compound, space group, system, method, surface energy σ [J/m^2]
C2 Hf1 Si1, R3m, "(11-20) face, 6.6-Å-thick slab", PET-OMAD-S (machine-learned potential), 1.57